Cu4Si2Y3 [C2/m], neutral yttrium vacancy defect (site 1 of 2), simulation box of 27 atoms by DFT-PBEsol => near-Fermi-level density of states (DOS, window half-width ≈ 0.4 eV) 0.548 states/eV per atom
Al8YZr3 [R3m], neutral boron interstitial, simulation box of 36 atoms by SG4 => near-Fermi-level density of states (DOS, window half-width ≈ 0.4 eV) 0.436 states/eV per atom
CFeHfRu2 [P4/mmm], neutral hafnium vacancy defect, simulation box of 30 atoms by DFT-HSE06 => near-Fermi-level density of states (DOS, window half-width ≈ 0.4 eV) 0.303 states/eV per atom, spin polarization P close to the Fermi level -35.76 %, net μ_spin per cell 16.21 μ_B, largest on-site spin moment 2.545 μ_B
D019 Co3W, strontium substituting for tungsten, substitution level 1/6 by DFT (LDA) => near-Fermi-level density of states (DOS, window half-width ≈ 0.4 eV) 1.094 states/eV per atom, net μ_spin per cell 0.002 μ_B, largest on-site spin moment 0.001 μ_B
VMnRuZn [F-43m], Pd substituting for Ru, 1 in 8 by DFT-r2SCAN (remark: doubtful) => near-Fermi-level density of states (DOS, window half-width ≈ 0.4 eV) 0.623 states/eV per atom, spin polarization P close to the Fermi level -32.53 %, net μ_spin per cell 16.09 μ_B, largest on-site spin moment 3.473 μ_B
Nb3S4 [P63/m], lanthanum substituting for niobium, x_La = 16.7% by revTPSS => near-Fermi-level density of states (DOS, window half-width ≈ 0.4 eV) 0.433 states/eV per atom
Al7Cu [Cm], germanium substituting for aluminum (next to 8 Al and 4 Cu), substitution level 1/42 by DFT-HSE06 => near-Fermi-level density of states (DOS, window half-width ≈ 0.4 eV) 0.300 states/eV per atom
C4Hf2NbSi [Pmc21] by DFT (LDA) => near-Fermi-level density of states (DOS, window half-width ≈ 0.4 eV) 0.337 states/eV per atom
ordered ZrTa0.5Nb0.5Te4 [P-3m1], bismuth substituting for tellurium (site 1 of 4), substitution level 1/24 by r2SCAN+SOC => near-Fermi-level density of states (DOS, window half-width ≈ 0.4 eV) 0.490 states/eV per atom
Ba2Rh [P-3m1], neutral rhodium self-interstitial, simulation box of 36 atoms by DFT (LDA) (remark: doubtful: the cells may differ in a second way, such as a distortion that only some of them made, so their differences needn't come from the stated change) => near-Fermi-level density of states (DOS, window half-width ≈ 0.4 eV) 0.632 states/eV per atom
Al3Cu2Pd [P4/mmm] by DFT-r2SCAN => near-Fermi-level density of states (DOS, window half-width ≈ 0.4 eV) 0.208 states/eV per atom
TaNbCAs [P-6m2], Ga substituting for As (next to 6 Nb), 1 in 8 by DFT-HSE06 => near-Fermi-level density of states (DOS, window half-width ≈ 0.4 eV) 0.256 states/eV per atom